{"formula": "Y diffusion in bulk fcc Rh", "xc": "GGA-PBEsol", "remark": "the same calculation in r2SCAN missed its lab check", "Q (formation + migration) [eV]": 3.47}
{"formula": "S diffusion along the Σ5 (210)[001] symmetric tilt grain boundary in fcc Ir", "xc": "GGA-PBEsol", "remark": "the same calculation in r2SCAN missed its lab check", "E_a along [001], with any defect formation energy included [eV]": 1.64, "E_a along [12̄0], with any defect formation energy included [eV]": 2.12, "activation energy in the easiest direction minus the bulk value [eV]": -1.38, "minimum Q_gb plus segregation energy, relative to lattice diffusion [eV]": -3.26}